When Hf on Si's site next to interstitial Cu in α-quartz SiO2 (P3221) (charge +2, spin 1/2, about C1 symmetry, nucleus: O with 1 Si at 1.67 Å, 1 Cu at 1.89 Å and 1 Hf at 2.02 Å, 1.89 Å from the atom with the most spin) is calculated with hybrid DFT (HSE06), the principal component of A(¹⁷O) with the smallest absolute value is -17.4 MHz, the oxygen-17 hyperfine interaction tensor eigenvalue with the middle absolute value is -17.5 MHz, the ¹⁷O HFC principal value A<sub>ii</sub> (greatest in magnitude) is -54.3 MHz and the core contribution to the ¹⁷O Fermi contact term is 9.03 MHz.
We ran hybrid DFT (HSE06) on the C–Ge complex (C<sub>Al</sub>–Ge<sub>Al</sub>) in alpha-Al<sub>2</sub>O<sub>3</sub> (minimum-energy configuration at every charge state) (remark: the supercell may bias an open shell's anisotropy; not checked against measurements) and found that its P<sub>min</sub> (q = +1, E<sub>F</sub> at VBM), lowest principal value of the elastic dipole tensor P<sub>ij</sub> (P > 0 for expansion) is -7.0 eV, its intermediate principal component of the defect elastic dipole in charge state +1, Fermi energy at the valence-band maximum, positive for a defect that expands the host is -7.0 eV and its highest elastic dipole principal value for the defect with charge +1, Fermi level at the top of the valence band (expansion positive) is 14.4 eV.
When the aqueous cleavage of the Sn-O bond of Sn(OH)3-OSn(OH)2CH3 (a cluster model of a tin-oxo resist) by water (neat H₂O, hydrolytic route, 3 added explicit H₂O) is calculated with LC-ωPBE-D3(BJ)/SMD//B3LYP-D4 (remark: this method missed its lab check; includes the metal's uptake of water; the metal may hold too few waters; forms with a further bridge, which can be much lower, were left out), the Gibbs free energy change from the separated reactants to the product complex at 25 °C is -38.3 kJ mol⁻¹.
When the reaction of adsorbed SiH<sub>4</sub> with adsorbed Cl to give adsorbed SiH<sub>3</sub> and adsorbed HCl on Rh(211) pre-covered with 5.6 Cl atoms per nm² (1.07 nm² surface supercell) is calculated with RPBE//rev-vdW-DF2 (remark: an adsorbed state may be short-lived; only an estimate, as no saddle converged), the reverse E<sub>a</sub> relative to isolated adsorbed products is 2.05 eV.
We ran PBEsol on r2SCAN geometries on an extra Mo atom in amorphous ZrO2 (charge +6, Fermi level at mid-gap, mean over cells' lowest sites) (remark: not checked against measurements; a learned potential made the glass) and found that its solution energy relative to bulk Mo is 0.40 eV and its solution energy referenced to the isolated Mo atom is -6.72 eV.
We ran LC-ωPBE-D3(BJ)/SMD//B3LYP-D4 with no outer waters on the aqueous ligand exchange reaction [MoO<sub>4</sub>]²⁻ + H<sub>3</sub>PO<sub>4</sub> → [MoO<sub>3</sub>(HPO<sub>4</sub>)]²⁻ + H<sub>2</sub>O (ligand, in any protonation state: phosphate) (remark: not checked against measurements, and ωB97M-V/SMD's mean absolute error on binding constants is 9.3 log units) and found that its log_10 K (25 °C) is 10.1.
When an ordered monolayer of the carboxylic acid C9H18O2 (R-COOH → RCOO* + ½ H2, R = octyl) on bare Al(111) (4.15 molecules per nm², 2 per cell) is calculated with rev-vdW-DF2 (remark: not checked against measurements), the bare-surface work function Φ<sub>0</sub> is 4.23 eV.
When a Ga atom (bonded to 5 O; 3.75 Å from the defect) at an O vacancy with one H 3.0 Å away (charge +1; as H on metal; the missing O was bonded to 2 In and 2 Ga; the metals nearest to the vacant site are In at 2.2 Å, Ga at 2.4 Å, Ga at 2.4 Å, In at 2.8 Å and Ga at 3.4 Å) in a-InGaO (In:Ga = 1:1) is calculated with DFT (r2SCAN) (remark: not checked against measurements; a learned potential made the glass; without the cell's charged background, about 0.2 eV higher per unit of positive charge; with the core hole its sign may differ), the Ga 1s XPS binding energy shift (initial-state approximation) referenced to the mean of all Ga sites in the defect-free film is -0.08 eV and the initial-state Ga 1s core-level shift (CLS) from the same atom's binding energy in the pristine structure is 0.02 eV.
We ran HSE06-D3//r2SCAN+rVV10 on AsH<sub>3</sub> bound to hydroxylated monoclinic HfO<sub>2</sub>(001), areal density of bridging OH 7.6/nm² (not dissociated, surface concentration 0.95E14 cm-2) (remark: not checked against measurements) and found that its adsorption energy, defined as E(adsorbate/surface) − E(surface) − E(free adsorbate) is -0.58 eV.
When wurtzite GaN with Be on 4.17% of the cation sites and Ge on 4.17% of the cation sites (stress-free, one quasi-random Ga44Be2Ge2N48 cell, uniform polarization reversal through the layered hexagonal structure) is calculated with r2SCAN+rVV10, the mean anion displacement relative to the cations is 1.269 Å and the path-averaged dynamical charge of the anion is -2.97 e.
We ran harmonic transition-state theory on optB88-vdW//rev-vdW-DF2 on the reaction cyclo[CCHCHCHCH]* → cyclo[CCCHCHCH]* + H* on Si/Ti-terminated C54-TiSi<sub>2</sub>(131) (axes a < b < c) (remark: the same calculation in rev-vdW-DF2 missed its lab check on barriers) and found that its log₁₀ of the forward rate constant k<sub>f</sub> (s⁻¹) at 200 °C is 3.9, its log₁₀ of the forward rate constant k<sub>f</sub> (s⁻¹) at 300 °C is 5.6, its log₁₀ of the forward rate constant k<sub>f</sub> (s⁻¹) at 400 °C is 6.7 and its log10(k<sub>rev</sub>/s⁻¹) at 300 °C, per site at unit coverages is 5.3.
When Si-N bond breaking by aqueous N(CH<sub>3</sub>)<sub>4</sub>⁺/OH⁻ etchant in the Si nitride model cluster Si(NHSiH<sub>3</sub>)(OH)<sub>2</sub>-NHSiH<sub>3</sub> (3 more waters included explicitly, 1 mol dm⁻³ etchant with its components already associated, proceeds associatively) is calculated with PBE0-D3(BJ)/SMD//B3LYP-D4 (remark: this method missed its lab check; the change with temperature is unreliable; ωB97M-V's Si-N barriers are far below those from measured etch rates), the log10(k<sub>Eyring</sub>/s⁻¹) per bond at 80 °C with 1 mol/L pre-associated etchant is 3.7.